Calculated properties

| formula | symmetry | system | method | remark | result |
|---|---|---|---|---|---|
| strontium and silicon co-doped GaN, hexagonal BN-like polymorph with planarity enforced, 4.17% and 4.17% of cation sites respectively | - | stress-free, one quasi-random Ga44Sr2Si2N48 cell | r2SCAN+rVV10 | - | average QTAIM atomic charge of Ga 1.69 e; average QTAIM atomic charge of Sr 1.41 e; average QTAIM atomic charge of Si 3.11 e; average QTAIM atomic charge of N -1.74 e |
| aluminum (111) (clean starting surface, added oxygen coverage 4.8 nm⁻²) | - | recoil ejection of O from the surface, kick along the outward normal to the O atom, which has 3 O-Al bonds to the surface and lies 0.01 Å below the highest atom, 0.83 nm² cell at 0 K | DFT (r2SCAN) | this method missed its lab check on differences between elements' cohesive energies | energy cost of removing a neutral oxygen atom with all atomic positions fixed 7.83 eV |
| cubic C | Fd-3m | point defect Ag_C, charge 0, spin 3/2, about Td symmetry, nucleus: C with 3 C at 1.49 Å and 1 Ag at 1.90 Å, 1.9 Å from the atom with the most spin, mean of 4 alike | r2SCAN on HSE06 geometries | - | N↑ − N↓ in the atom's Voronoi cell 0.413 electrons |
| 4H-SiC(0001) with single-bilayer steps and hydrogen passivation everywhere but the reaction site | - | reaction CH3Cl(g) → CH3* + Cl* (dissociative adsorption) at two neighbouring atoms of a step's edge (bare C and bare C), 2.62 nm² cell | RPBE//r2SCAN+rVV10 | r2SCAN+rVV10 missed its lab check on barriers; a higher saddle may lie on the way; a spin crossing wasn't calculated | transition-state energy relative to the separated reactants 1.59 eV; reverse barrier height Eb,rev 3.33 eV |